First-principles data

formula, symmetry, theory, shear modulus [GPa], modulus of elasticity in tension [GPa]
NiAsSe, P2_13, DFT-r2SCAN, 62, 157
Ta4Ni9Cu3, Pmm2, DFT-PBEsol, 83, 223
CuAlTeS, Cc, DFT-r2SCAN, 32, 84
Th3Ni3As4, I-43d, DFT-r2SCAN, 72, 181
In8Ga7Al16RuO48, C2, DFT-r2SCAN, 61, 157
Mg3Pd4In2, R-3m, r²SCAN+rVV10, 48, 125
Mn5Ga3, Cmmm, DFT-r2SCAN, 55, 135
Hg12Cd11TiO24, C2/m, DFT-r2SCAN, 14, 39
HfMo2, Fd-3m, DFT-r2SCAN, 71, 192
Ho3CoO6, Cmc21, r²SCAN+U, 59, 156
SrYBiSe4, P2/m, r²SCAN+rVV10, 26, 66
YAgSi, P-62m, DFT-r2SCAN, 59, 147